[RPBE] O diffusion along the Σ5 (310)[001] symmetric tilt grain boundary in bcc W (remark: the same calculation in r2SCAN missed its lab check): migration barrier of the interstitial O (along [001]) = 0.79 eV, migration barrier of the interstitial O (along [1-30]) = 1.31 eV